Task: estimate the PBEsol ΔSCF on r²SCAN+rVV10 geometries result for a surface Co atom (bonded to 9 Co, and to Cl of the adsorbate; 0.1 Å above the adsorbate-free surface's top heavy atom; one of 10 alike) beside reacted GeCl4 (split into Ge (on Co) and 4 × Cl (on Co)) on pristine cobalt (0001) substrate (at a coverage of 1.19/nm²) (remark: its lab check passed, but had no case like this; other products may be lower; about the mean of a spin-split line).
Answer: Co 2p3/2 binding energy shift relative to the substrate peak -0.17 eV